Calculated properties

Crystal & Space group & Method & Result \\
\hline
La2Cu4ZnGe3 & P-4m2 & DFT (r2SCAN) & average La Bader charge 1.54 e; average Cu Bader charge -0.31 e; average Zn Bader charge -0.03 e; average Ge Bader charge -0.60 e \\
GaPTeS3 & P1 & r2SCAN+rVV10 & average Ga Bader charge 1.12 e; average P Bader charge 1.04 e; average Te Bader charge -0.01 e; average S Bader charge -0.72 e \\
Ba2Bi2O2Se3 & C2/m & r2SCAN+rVV10 & average Ba Bader charge 1.52 e; average Bi Bader charge 1.37 e; average O Bader charge -1.31 e; average Se Bader charge -1.06 e \\
Sc4RhPd2In & R-3m & DFT (r2SCAN) & average Sc Bader charge 1.55 e; average Rh Bader charge -1.96 e; average Pd Bader charge -1.60 e; average In Bader charge -1.03 e \\
Au7In2SnBi2 & C2/m & DFT (r2SCAN) & average Au Bader charge -0.46 e; average In Bader charge 0.75 e; average Sn Bader charge 0.79 e; average Bi Bader charge 0.47 e \\
BaCaCuGa & R3m & r2SCAN+rVV10 & average Ba Bader charge 0.91 e; average Ca Bader charge 1.04 e; average Cu Bader charge -0.86 e; average Ga Bader charge -1.09 e \\
gamma-Cu3Sn & Fm-3m & DFT (r2SCAN) & average Cu Bader charge -0.06 e; average Sn Bader charge 0.19 e \\
Nb3Zn2N & P4132 & DFT (r2SCAN) & average Nb Bader charge 0.93 e; average Zn Bader charge -0.51 e; average N Bader charge -1.76 e \\
ZrTaNb2 & Fm-3m & DFT (r2SCAN) & average Zr Bader charge 0.88 e; average Ta Bader charge -0.46 e; average Nb Bader charge -0.21 e \\
Cs2Er2NpS6 & C2/m & r2SCAN+rVV10 & average Cs Bader charge 0.82 e; average Er Bader charge 1.97 e; average Np Bader charge 2.05 e; average S Bader charge -1.27 e \\
MoGaGe & P3212 & DFT (r2SCAN) & average Mo Bader charge 0.32 e; average Ga Bader charge 0.06 e; average Ge Bader charge -0.38 e \\
LiNpSb2O8 & Cmmm & r2SCAN+U & average Li Bader charge 0.92 e; average Np Bader charge 2.77 e; average Sb Bader charge 3.05 e; average O Bader charge -1.22 e \\
SrPdSn2Ge & I4mm & DFT (r2SCAN) & average Sr Bader charge 1.42 e; average Pd Bader charge -0.92 e; average Sn Bader charge 0.03 e; average Ge Bader charge -0.56 e \\
TaW2 & P-3m1 & DFT (r2SCAN) & average Ta Bader charge 0.64 e; average W Bader charge -0.32 e \\
TlV3O8 & P21/m & DFT (r2SCAN) & average Tl Bader charge 0.90 e; average V Bader charge 2.29 e; average O Bader charge -0.97 e \\
Sc4Pd15Bi & P4/mmm & DFT (r2SCAN) & average Sc Bader charge 1.67 e; average Pd Bader charge -0.49 e; average Bi Bader charge 0.70 e \\
ScCu3Zn6 & P21/c & DFT (r2SCAN) & average Sc Bader charge 1.57 e; average Cu Bader charge -0.41 e; average Zn Bader charge -0.06 e \\
BaNi2Al3 & Cmcm & DFT (r2SCAN) & average Ba Bader charge 1.02 e; average Ni Bader charge -2.09 e; average Al Bader charge 1.05 e \\
NiInGa4 & P21/m & DFT (r2SCAN) & average Ni Bader charge -0.60 e; average In Bader charge 0.38 e; average Ga Bader charge 0.06 e \\
Y5Pt2 & C2/c & DFT (r2SCAN) & average Y Bader charge 1.25 e; average Pt Bader charge -3.13 e \\
Er4Ni2InGe4 & C2/m & DFT (r2SCAN) & average Er Bader charge 1.52 e; average Ni Bader charge -0.57 e; average In Bader charge -0.50 e; average Ge Bader charge -1.11 e \\
La2Rh4PtGe3 & P-4m2 & DFT (r2SCAN) & average La Bader charge 1.63 e; average Rh Bader charge -0.68 e; average Pt Bader charge -0.74 e; average Ge Bader charge 0.06 e \\
RbBa2PaS5 & Immm & r2SCAN+rVV10 & average Rb Bader charge 0.86 e; average Ba Bader charge 1.49 e; average Pa Bader charge 2.33 e; average S Bader charge -1.23 e \\
Zr3Pd2CuAl3 & P-62m & DFT (r2SCAN) & average Zr Bader charge 1.58 e; average Pd Bader charge -2.29 e; average Cu Bader charge -2.59 e; average Al Bader charge 0.81 e \\